Calculated properties

At the bond-order (force field) level, wurtzite cadmium selenide (under +2.25% shear between [11-20] and [1-100]) shows a lowest optical phonon at the zone centre (negative if imaginary) of 53.39 cm⁻¹.

According to PET-OMat-S (machine-learned potential), zinc-blende GaP in F-43m (-2% uniaxial strain along [110]) has a lowest optical phonon at the zone centre (negative if imaginary) of 346.3 cm⁻¹.

According to rev-vdW-DF2, MoWS4 in #187 (uniaxial strain ε = +1.5% along [0001]) has a lowest optical phonon at the zone centre (negative if imaginary) of 25.65 cm⁻¹.

At the DFT (LDA) level, Mn4N in P-43m shows a lowest optical phonon at the zone centre (negative if imaginary) of 93.08 cm⁻¹.